Computed values

HSE06 predicts that the (001) face of ScZr2Co (space group Pnma) (thickness t = 8.5 Å) has a theoretical E_gap of 0.00 eV.
PBEsol gives the neutral C(i) defect in Nb8Rh (space group I4/mmm) (27-atom supercell, Rh-rich conditions) a formation energy of -0.24 eV.
PBEsol gives a neutral O vacancy in Zr4C3O (space group Cmmm) (32-atom cell) a DOS within ~0.4 eV of EF of 0.259 states/eV per atom.
HSE06+D3(BJ) gives Po2Bi2Se (space group C2/m) a theoretical E_gap of 0.25 eV.
r2SCAN gives Mn2RuSn (space group F-43m) a net magnetic moment μ of 1.93 μ_B/atom.
PBEsol gives Hf2Zr2C3 (space group P-1) (remark: doubtful: it relaxed to a cell whose proportions differ from the given one's by over 8%) a softest optical mode frequency at q = 0 (negative if unstable) of 140.7 1/cm.
r2SCAN predicts that the W(Cr) defect in V3Cr2 (space group I4/mmm) (1 of 10 replaced) has a unit-cell edge length a of 2.928 Å, a cell parameter along the c axis of 14.68 Å, a doped-site bond distance d_avg, averaged over the 8 nearest neighbours of 2.568 Å and a change in cell volume per atom of 1.663 %.
PBEsol predicts that UOS (space group P4/nmm) has a net magnetic moment μ of 0.64 μ_B/atom.
r2SCAN+rVV10 gives the Ti(Mg) defect (site 1 of 3) in wadsleyite (Mg2SiO4) (1 of 8 replaced) a total spin moment ms of the cell of 2 Bohr magnetons and a largest on-site spin moment of 1.382 Bohr magnetons.
r2SCAN gives ZrS2 (space group Fd-3m) a theoretical min. direct gap of 0.788 eV.
BLYP gives YSbS3 (space group P2_1/m) (remark: doubtful: it includes the strain energy of another functional's geometry) an E_f of -1.14 eV atom⁻¹.
r2SCAN gives the Mo(Sr) defect in infinite-layer SrCuO2 (1 of 8 replaced) (remark: doubtful) a total spin moment ms of the cell of 2.026 Bohr magnetons.
PBEsol gives the (100) face of Ta4WC5 (space group C2/m) (thickness t = 18.0 Å) a DOS within ~0.2 eV of EF of 0.387 states/eV per atom.
r2SCAN gives the Si(Ge) defect in Y2Rh3Ge (space group R-3m) (1 of 4 replaced) a DOS within ~0.4 eV of EF of 0.499 states/eV per atom.
r2SCAN predicts that Y2Ni2Si (space group C2/m) has a DOS within ~0.4 eV of EF of 0.650 states/eV per atom.
SevenNet-0 (machine-learned potential) gives the neutral Vac(Sb) defect (next to 2 Al and 2 Ga) in Ga3AlSb4 (space group P-4m2) (relative to the pure elements, supercell of 32 atoms) (remark: doubtful) a formation energy of 2.32 eV.